DFT results

r2SCAN+rVV10 predicts that F$_6$InY (P-6) has an energy above competing phases of 42 meV/atom. r2SCAN gives BaCaN$_4$O$_{12}$ (I-4) an energy above competing phases of 16 meV/atom. r2SCAN predicts that B$_6$Ga$_3$Mg$_4$ (R-3m) has an energy above competing phases of 45 meV/atom and a states at Fermi level of 0.27 per eV per atom. r2SCAN gives Y2Ru2Al (Immm) an energy above competing phases of -9 meV/atom and a states at Fermi level of 0.71 per eV per atom. r2SCAN predicts that Li$_3$N$_4$O$_3$P$_3$ (P-6) has an energy above competing phases of 68 meV/atom. r2SCAN+rVV10 gives AcSBr (P63mc) an energy above competing phases of 38 meV/atom. r2SCAN gives SmLu2Pd2 (R-3) an energy above competing phases of 47 meV/atom and a states at Fermi level of 0.97 per eV per atom.